Cu3SeTe3V (R3m), Ni at the Cu position by the study of a defect (r²SCAN, against HSE06's band edges) -> ΔHf of the defect at EF = E_VBM + Eg/2 in its most favorable growth limit 0.39 eV